Si, interstitial scandium atom, charge +1, spin 1, about C3v symmetry, nucleus: Si with 4 Si at 2.32 to 2.35 Å, 4.83 Å from the atom with the most spin, mean of 3 alike by DD-PBE0 on HSE06 geometries (remark: the ground state is unsure; the isotropic part lacks core polarization) => isotropic part of the ²⁹Si hyperfine tensor -8.86 MHz, ²⁹Si anisotropic hyperfine parameter b (with A∥ = a + 2b) 0.13 MHz
4H-SiC, hydrogen-aluminum pair (Hᵢ–Al_{Si}), 4H polytype, charge -1, spin 1/2, on the quasi-cubic site of Si, about Cs symmetry, nucleus: Si with 4 C at 1.88 to 1.89 Å, 3.98 Å from the atom with the most spin by PBEsol on HSE06 geometries (remark: this charge is never the stable one; the isotropic part lacks core polarization) => isotropic part of the ²⁹Si hyperfine tensor -31.9 MHz, ²⁹Si anisotropic hyperfine parameter b (with A∥ = a + 2b) -2.82 MHz
beta-Si₃N₄, oxygen-aluminum pair (Oᵢ–Al_{Si}), charge 0, spin 1/2, about C1 symmetry, nucleus: Si with 4 N at 1.71 to 1.81 Å, 2.67 Å from the atom with the most spin by HSE06 (remark: the isotropic part lacks core polarization) => isotropic part of the ²⁹Si hyperfine tensor -21.1 MHz, ²⁹Si anisotropic hyperfine parameter b (with A∥ = a + 2b) -2.73 MHz
low quartz (SiO₂), oxygen-germanium pair (Oᵢ–Ge_{Si}), charge +2, spin 1, about C1 symmetry, nucleus: Si with 4 O at 1.55 to 1.93 Å, 2.77 Å from the atom with the most spin by PBEsol on HSE06 geometries (remark: the isotropic part lacks core polarization) => isotropic part of the ²⁹Si hyperfine tensor -12.1 MHz, ²⁹Si anisotropic hyperfine parameter b (with A∥ = a + 2b) -2.63 MHz
zinc-blende SiGe, germanium-site vacancy, an ordered alloy, charge -2, spin 1, about D2d symmetry, nucleus: Si with 3 Ge at 2.43 to 2.50 Å, with the most spin, mean of 4 alike by DD-PBE0 on HSE06 geometries (remark: a lower, rearranged state exists; the state is in doubt; the isotropic part lacks core polarization) => isotropic part of the ²⁹Si hyperfine tensor -205 MHz, ²⁹Si anisotropic hyperfine parameter b (with A∥ = a + 2b) -8.04 MHz
sinoite (Si₂N₂O), vacancy-nitrogen pair (V_{O}–N_{O}), charge 0, spin 1/2, about Cs symmetry, nucleus: Si with 1 O at 1.62 Å and 3 N at 1.72 to 1.73 Å, 3.85 Å from the atom with the most spin, mean of 2 alike by r2SCAN on HSE06 geometries (remark: the isotropic part lacks core polarization) => isotropic part of the ²⁹Si hyperfine tensor 1.75 MHz, ²⁹Si anisotropic hyperfine parameter b (with A∥ = a + 2b) -0.32 MHz